monoclinic Cd1 S1 Te5 Zn5 [Cm, #8]
functional: DFT-r2SCAN
effective mass of electrons: 0.15 m₀